Q: What does HSE06 + a hydrogenic model with r2SCAN's band mass give for a substitutional H impurity at the N site (HN) in anosovite-type Ta3N5 (8f site, 3-fold Ta coordination, ⟨d⟩ = 2.01 Å)?
A: The transition level ε(2+/+) measured from the VBM is 2.26 eV, the transition level ε(2+/+) measured down from the CBM is 0.01 eV, the transition level ε(+/0) measured from the VBM is 2.27 eV and the transition level ε(+/0) measured down from the CBM is 0.00 eV.

Q: What does LAK on r2SCAN geometries give for an O atom (bonded to 3 Ga at 1.86 to 1.94 Å) (the 3rd highest in coupling of 3 such) in amorphous Ga2O3 (defect-free, quenched sample 2) (remark: such values missed their lab check; a learned potential made the glass)?
A: The NQCC C_Q for ¹⁷O is 5.35 MHz.

Task: estimate the r2SCAN+rVV10 result for the reaction NH3(g) → NH2* + H* (dissociative adsorption) at neighbouring atoms of two dimers in one row (bare Ge and bare Ge) on clean Si(001)-2×1 (2.36 nm² cell) (remark: not checked against measurements; the adsorbed state is at another site).
Answer: adsorption energy of the reactant before it reacts (negative values mean binding) -1.68 eV

Q: What does r2SCAN+rVV10 give for the etch step *RhF2 + *F → RhF3(g) (the Rh is an adatom, and takes F from the terrace) on Rh(111) with a terrace F density of 9.1 per nm² (surface unit cell of 0.99 nm²) (remark: r2SCAN+rVV10's magnetism here may be an artefact)?
A: The ZPVE correction to the reaction barrier is 0.00 eV.

Task: estimate the ωB97X-D3(BJ) result for the gas-phase protolysis MoH2Cp2 + N2H4 → MoH(NH2NH)Cp2 + H2.
Answer: entropy of reaction at 298 K and 1 bar -37.3 J/(mol K) and ZPE contribution to the enthalpy of reaction -20.3 kJ mol⁻¹

Q: What does PBEsol on HSE06 geometries give for a vacant Mg site (VMg) in MgO (charge 0, spin 1, about D4h symmetry, nucleus: Mg with 6 O at 2.04 to 2.14 Å, 2.14 Å from the atom with the most spin, mean of 8 alike) (remark: HSE06, which gave the structure, may spread the hole too far)?
A: The ²⁵Mg nuclear quadrupole coupling constant is 1.24 MHz and the net unpaired spin inside the atomic Voronoi polyhedron is -0.003 electrons.

Task: estimate the DFT-PBEsol result for polar o-ZrO2 with 12.5% of the cations replaced by Tm and 3.12% of the O sites left vacant as compensation (fully relaxed, single Zr28Tm4O62 SQS) (remark: not checked against measurements).
Answer: average high-frequency dielectric constant ε_∞ 5.32

Q: What does ωB97X-D3(BJ) give for gaseous TaF5(NMe3) (name: pentafluoro(trimethylamine)tantalum)?
A: The shortest Ta–F bond length (central atom to ligand) is 1.862 Å, the longest centre–ligand distance r_max(Ta–F) is 1.893 Å, the d(Ta–N) is 2.357 Å, the smallest fluorine–tantalum–fluorine angle is 88 °, the largest fluorine–tantalum–fluorine bond angle is 166 ° and the smallest F–Ta–N bond angle is 81 °.